[a tunnelling model on r2SCAN (VASP, relaxed)] Ga for Si in plane 1 (site 3, with 2 Ti and 4 Si as neighbours) at a contact of amorphous Ti0.33Si0.67 on Si, sample 2: log₁₀[ρc/(Ω cm²)] = -9.07
[a tunnelling model on r2SCAN (VASP, relaxed, spin orbit: False)] silicon contacted by amorphous Ti0.50Si0.50 (sample 3) with In in place of Si at site 1 of plane 3 (4 neighboring Si atoms): log₁₀[ρc/(Ω cm²)] = -8.86
[a tunnelling model on HSE06 + spin-orbit coupling] boron dopant replacing silicon at site 1 of atomic plane 3 (coordinated by 4 Si) at the interface between silicon and amorphous Ti0.50Si0.50, wide sample 1: log₁₀[ρc/(Ω cm²)] = -8.39
[a tunnelling model on HSE06 + spin-orbit coupling] P for Si in plane 3 (site 1, with 4 Si as neighbours) at a contact of amorphous Ti0.33Si0.67 on Si, sample 3: log₁₀[ρc/(Ω cm²)] = -9.45
[a tunnelling model on HSE06 + spin-orbit coupling] Ga_Si at the a-Ti0.50(Si,Ge)0.50/Si0.5Ge0.5 contact (sample 3, plane 2, site 2, neighbours: 2 Ge, 2 Si): log₁₀[ρc/(Ω cm²)] = -9.00
[a tunnelling model on HSE06 + spin-orbit coupling] sulfur replacing silicon at site 1 (surrounded by 2 Ti and 5 Si) in atomic plane 1 of sample 2 of an amorphous Ti0.62Si0.38 contact on silicon: log₁₀[ρc/(Ω cm²)] = -8.99
[a tunnelling model on HSE06 + spin-orbit coupling] arsenic dopant replacing silicon at site 1 of atomic plane 5 (coordinated by 4 Si) at the interface between silicon and amorphous Ti0.50Si0.50, wide sample 1: log₁₀[ρc/(Ω cm²)] = -9.47
[a tunnelling model on HSE06 (our DFT code, unrelaxed)] P_Si at the a-Ti0.33(Si,Ge)0.67/Si0.5Ge0.5 contact (sample 4, plane 5, site 1, neighbours: 1 Ge, 3 Si): log₁₀[ρc/(Ω cm²)] = -9.53